Calculated properties

Task: estimate the r²SCAN+U result for monoclinic Cu2Ni2O5 (C2/m).
Answer: maximum local magnetic moment 1.57 μ_B and energy gain of the FM state over the most stable alternative spin configuration -181 meV per magnetic atom

Q: What does r²SCAN give for tetragonal Fe2Ru3Al (P4/mmm)?
A: The incompressibility is 234 GPa.

Task: estimate the PBEsol result for trigonal MgCo8Ru3 (P-3m1).
Answer: magnetic moment 0.0 Bohr magnetons per atom

Task: estimate the r²SCAN result for Ti3C2 MXene (P63/mmc).
Answer: D_calc 4.53 g/cm³, energy above the convex hull of competing phases 89 meV/atom, crystal binding energy relative to isolated atoms 6.67 eV atom⁻¹ and DOS(EF) 0.27 per eV per atom

Q: What does r²SCAN+U give for triclinic MnScThO5 (P-1)?
A: The D_calc is 6.91 g/cm³ and the energy above the convex hull of competing phases is 85 meV/atom.

Q: What does r²SCAN+rVV10 give for orthorhombic CoZnPF (Pnma)?
A: The formation energy per atom is -0.9 eV atom⁻¹.

Task: estimate the r²SCAN result for monoclinic CuTiTaO5 (P21/c).
Answer: V/N 14 Å3/atom

Task: estimate the r²SCAN result for orthorhombic GeSe2S (P212121).
Answer: magnetic moment 0.0 Bohr magnetons per atom